First-principles data

Formula, Symmetry, System, Theory, Remark, Result
amorphous indium gallium zinc oxide with an atomic ratio of In:Ga:Zn = 2:3:1, -, "O atom (bonded to 1 In and 2 Ga; 3.16 Å from the defect) at an O vacancy holding two H (charge 0; as two H on metals; the missing O was bonded to 1 In, 2 Ga and 1 Zn; nearest metals Ga at 2.0 Å, Ga at 2.2 Å, In at 2.3 Å, Zn at 2.8 Å and Ga at 3.4 Å)", r2SCAN meta-GGA, such values missed their lab check; a learned potential made the glass, quadrupole coupling C_Q of ¹⁷O 4.99 MHz; field-gradient asymmetry η 0.55
RuSi, Pm-3m, "in shear on (112) along [11-1], other stresses relaxed", DFT (PBEsol), not checked against measurements; in r2SCAN an instability sets in before the peak, engineering shear strain at the peak stress 24.5 %
amorphous In-Ga oxide (In:Ga = 3:1), -, "In atom (bonded to 6 O; 3.59 Å from the defect) at an O vacancy (charge +2; the missing O was bonded to 3 In; nearest metals In at 2.5 Å, In at 2.6 Å, In at 2.9 Å, Ga at 3.1 Å and In at 3.2 Å)", LAK on r2SCAN geometries, "such values missed their lab check, which had only other elements; a learned potential made the glass; includes a lasting rearrangement of the glass", quadrupole coupling C_Q of ¹¹⁵In -138 MHz
Si dangling bond (Si₂Ge back-bonds) near the interface of HfO2/SiO2 with Si0.5Ge0.5(001) strained to the Si lattice, -, "0.6 Å into the Si0.5Ge0.5 from interface 4, the lower (001) face of Si0.5Ge0.5 against SiO2, total charge 0, reaction: Si• + H2 → Si-H + H", RPBE, one path at one site in one model; the same calculation in HSE06 missed its lab check, reaction energy from separated reactants to separated products 1.52 eV